vacant P site near the interface of pseudomorphic In₀.₅Ga₀.₅P on GaAs(001), in the In₀.₅Ga₀.₅P, 6.3 Å away from interface 1, site bonded to 2 gallium and 2 indium atoms / HISS (remark: one site in one model; shallow levels aren't counted; includes a wider rearrangement of the stack) / stable charge state at the VBM of GaAs 1 e / stable charge state at the CBM of GaAs -3 e